We ran HSE06+SOC on hole carriers in B₆P (R3̄m, no. 166) and found that its S (900 K, doping 1e+18 cm⁻³) is 693 uV/K, its S (900 K, doping 1e+19 cm⁻³) is 497 uV/K, its S (900 K, doping 1e+20 cm⁻³) is 315 uV/K and its S (900 K, doping 1e+21 cm⁻³) is 172 uV/K.

When hole carriers in NbAlBaO₅ (C2/c, no. 15) is calculated with HSE06+SOC, the S (900 K, doping 1e+18 cm⁻³) is 820 uV/K, the S (900 K, doping 1e+19 cm⁻³) is 622 uV/K, the S (900 K, doping 1e+20 cm⁻³) is 424 uV/K and the S (900 K, doping 1e+21 cm⁻³) is 227 uV/K.

When n-type carriers in Cu₂BaS₂ (I4/mmm, no. 139) is calculated with r2SCAN+SOC (remark: The undoped crystal's own electrons and holes change the coefficient by 10 μV/K or more up to 10¹⁹ per cm³ at 900 K, and the second set's often at heavier doping and lower temperature too. Those values hang on the gap, and on giving electrons and holes the same relaxation time. r2SCAN usually makes a gap too narrow. HSE06 gives these bands a gap of 1.45 eV), the S (900 K, doping 1e+18 cm⁻³) is -333 uV/K, the S (900 K, doping 1e+19 cm⁻³) is -356 uV/K, the S (900 K, doping 1e+20 cm⁻³) is -189 uV/K and the S (900 K, doping 1e+21 cm⁻³) is -55 uV/K.

When hole carriers in In₅AgTe₈ (P4̄2m, no. 111) is calculated with r2SCAN+SOC (remark: The undoped crystal's own electrons and holes change the coefficient by 10 μV/K or more up to 10¹⁸ per cm³ at 600 K and up to 10¹⁹ at 900 K, and the second set's often at heavier doping and lower temperature too. Those values, of which some even have their sign reversed, hang on the gap, and on giving electrons and holes the same relaxation time. r2SCAN usually makes a gap too narrow. HSE06 gives these bands a gap of 0.90 eV), the S (900 K, doping 1e+18 cm⁻³) is -128 uV/K, the S (900 K, doping 1e+19 cm⁻³) is 436 uV/K, the S (900 K, doping 1e+20 cm⁻³) is 315 uV/K and the S (900 K, doping 1e+21 cm⁻³) is 130 uV/K.

When holes in PdPt3Se8 (R-3m) is calculated with HSE06+SOC, the S (900 K, doping 1e+18 cm⁻³) is -58 uV/K, the S (900 K, doping 1e+19 cm⁻³) is -48 uV/K, the S (900 K, doping 1e+20 cm⁻³) is 55 uV/K and the S (900 K, doping 1e+21 cm⁻³) is 92 uV/K.

When electrons in BiInTa2O8 (P-1) is calculated with HSE06+SOC, the S (900 K, doping 1e+18 cm⁻³) is -775 uV/K, the S (900 K, doping 1e+19 cm⁻³) is -577 uV/K, the S (900 K, doping 1e+20 cm⁻³) is -378 uV/K and the S (900 K, doping 1e+21 cm⁻³) is -179 uV/K.

We ran r2SCAN+SOC on hole carriers in ScAuSrTe₃ (P2₁/m, no. 11) (remark: The undoped crystal's own electrons and holes change the coefficient by 10 μV/K or more up to 10¹⁹ per cm³ at 600 K and up to 10¹⁹ at 900 K, and the second set's often at heavier doping and lower temperature too. Those values hang on the gap, and on giving electrons and holes the same relaxation time. r2SCAN usually makes a gap too narrow. HSE06 gives these bands a gap of 0.57 eV) and found that its S (900 K, doping 1e+18 cm⁻³) is 26 uV/K, its S (900 K, doping 1e+19 cm⁻³) is 110 uV/K, its S (900 K, doping 1e+20 cm⁻³) is 162 uV/K and its S (900 K, doping 1e+21 cm⁻³) is 62 uV/K.

We ran HSE06+SOC on holes in MgAl2SiN4 (I-42m) and found that its S (900 K, doping 1e+18 cm⁻³) is 870 uV/K, its S (900 K, doping 1e+19 cm⁻³) is 672 uV/K, its S (900 K, doping 1e+20 cm⁻³) is 474 uV/K and its S (900 K, doping 1e+21 cm⁻³) is 276 uV/K.

We ran HSE06+SOC on n-type carriers in Ca₄P₂Se (Fd3̄m, no. 227) and found that its S (900 K, doping 1e+18 cm⁻³) is -537 uV/K, its S (900 K, doping 1e+19 cm⁻³) is -340 uV/K and its S (900 K, doping 1e+20 cm⁻³) is -160 uV/K.

When n-type carriers in In₂TeSe (P6̄m2, no. 187) is calculated with r2SCAN+SOC (remark: The undoped crystal's own electrons and holes change the coefficient by 10 μV/K or more up to 10¹⁸ per cm³ at 600 K and up to 10¹⁹ at 900 K, and the second set's often at heavier doping and lower temperature too. Those values hang on the gap, and on giving electrons and holes the same relaxation time. r2SCAN usually makes a gap too narrow. HSE06 gives these bands a gap of 0.59 eV), the S (900 K, doping 1e+18 cm⁻³) is -137 uV/K, the S (900 K, doping 1e+19 cm⁻³) is -175 uV/K and the S (900 K, doping 1e+20 cm⁻³) is -79 uV/K.

We ran HSE06+SOC on n-type carriers in Cs₃GeF₇ (P4/mbm, no. 127) and found that its S (900 K, doping 1e+18 cm⁻³) is -552 uV/K, its S (900 K, doping 1e+19 cm⁻³) is -355 uV/K and its S (900 K, doping 1e+20 cm⁻³) is -170 uV/K.

When n-type carriers in tetragonal TaAgO₃ is calculated with HSE06+SOC, the S (900 K, doping 1e+18 cm⁻³) is -711 uV/K, the S (900 K, doping 1e+19 cm⁻³) is -513 uV/K, the S (900 K, doping 1e+20 cm⁻³) is -317 uV/K and the S (900 K, doping 1e+21 cm⁻³) is -136 uV/K.

When electrons in Sn4GeSe5 (I4) is calculated with r2SCAN+SOC (remark: The undoped crystal's own electrons and holes change the coefficient by 10 μV/K or more up to 10¹⁹ per cm³ at 600 K and up to 10²⁰ at 900 K, and the second set's often at heavier doping and lower temperature too. Those values hang on the gap, and on giving electrons and holes the same relaxation time. r2SCAN usually makes a gap too narrow. HSE06 gives these bands a gap of 0.34 eV), the S (900 K, doping 1e+18 cm⁻³) is -8 uV/K, the S (900 K, doping 1e+19 cm⁻³) is -79 uV/K, the S (900 K, doping 1e+20 cm⁻³) is -194 uV/K and the S (900 K, doping 1e+21 cm⁻³) is -89 uV/K.

When holes in LiLaP4O12 (C2/c) is calculated with r2SCAN+SOC (remark: The holes are so heavy that they may hop rather than move in bands, which the calculation assumes), the S (900 K, doping 1e+18 cm⁻³) is 897 uV/K, the S (900 K, doping 1e+19 cm⁻³) is 699 uV/K, the S (900 K, doping 1e+20 cm⁻³) is 500 uV/K and the S (900 K, doping 1e+21 cm⁻³) is 301 uV/K.

We ran HSE06+SOC on hole carriers in CaHI (P4/nmm, no. 129) and found that its S (900 K, doping 1e+18 cm⁻³) is 663 uV/K, its S (900 K, doping 1e+19 cm⁻³) is 466 uV/K, its S (900 K, doping 1e+20 cm⁻³) is 276 uV/K and its S (900 K, doping 1e+21 cm⁻³) is 134 uV/K.

We ran HSE06+SOC on hole carriers in K₂ZrB₂O₆ (R3̄m, no. 166) and found that its S (900 K, doping 1e+18 cm⁻³) is 728 uV/K, its S (900 K, doping 1e+19 cm⁻³) is 530 uV/K, its S (900 K, doping 1e+20 cm⁻³) is 332 uV/K and its S (900 K, doping 1e+21 cm⁻³) is 141 uV/K.